Simulation summary

Formula; Symmetry; System; Functional; Remark; Result
monoclinic HfO2; -; complex formed by interstitial Cu and an In-on-Hf substitution, spin-1/2 center with charge -1 and roughly C1 symmetry; PBEsol on HSE06 geometries; this charge is never the stable one; "sum of Cu atomic spin populations 0.26 electrons; sum of Hf atomic spin populations 0.35 electrons; sum of In atomic spin populations 0.00 electrons; sum of O atomic spin populations 0.39 electrons"
Ge; -; substitutional Cu, expt. lattice, Q = -2, spin state S = 1/2, point symmetry ≈ Cs; DD-PBE0 on HSE06 geometries; "probably depends on the cell's size; sensitive to the k-mesh"; "sum of Cu atomic spin populations 0.14 electrons; sum of Ge atomic spin populations 0.86 electrons"
cubic Y2O3; Ia-3, #206; Cu-on-Y substitution, spin-1 defect with charge +2, at the yttrium site surrounded by 6 oxygen atoms at an average of 2.28 Å, symmetry close to C1; PBEsol on HSE06 geometries; a lower, rearranged state exists; "sum of Cu atomic spin populations 0.05 electrons; sum of O atomic spin populations 1.99 electrons; sum of Y atomic spin populations -0.04 electrons"
tetragonal GeO2; -; Cu-on-Ge substitution, charge +1, S = 2, approximately C2v symmetry; HSE; -; "sum of Cu atomic spin populations 1.12 electrons; sum of Ge atomic spin populations -0.04 electrons; sum of O atomic spin populations 2.92 electrons"